Simulation summary

BaCu$_{2}$O$_{2}$ [I4$_{1}$/amd], -3% (110) biaxial strain by r2SCAN (remark: doubtful: two programs disagree under PBEsol) -> strain energy E$_{s}$ 10.46 meV atom⁻¹
SrRuO3 [I4/mcm], +2.4% biaxial strain in the (100) plane, other dimensions held by PET-OMat-S (machine-learned potential) -> strain energy E$_{s}$ 15.35 meV atom⁻¹, ⟨σ$_{∥}$⟩ (tension positive) 7.850 GPa